1. CaF2 [Fm-3m], Mo on Ca's site: HSE06 hybrid DFT (remark: this charge state isn't settled) nearest-neighbour Mo–F distance, charge state -3 2.59 angstrom, Mo off-site displacement, q = -3 0.55 angstrom
2. α-aluminum fluoride [#167], interstitial Mo atom: DD-RSH-CAM nearest-neighbour Mo–F distance, charge state -1 2.06 angstrom, nearest-neighbour Mo–F distance, charge state -3 2.09 angstrom
3. rutile MgF2 [P42/mnm], Mo on Mg's site: r2SCAN meta-GGA nearest-neighbour Mo–F distance, charge state -2 2.09 angstrom, Mo off-site displacement, q = -2 0.79 angstrom